Computed values

wurtzite-structure GaN containing 12.5 at.% zinc and 12.5 at.% zirconium relative to total cations (no applied stress, one quasirandom Ga36Zn6Zr6N48 supercell, single-domain homogeneous reversal by way of the h-BN-type structure) was studied in HSE06 on r2SCAN+rVV10 geometries, where its theoretical band gap (at the transition state) equals 2.23 eV.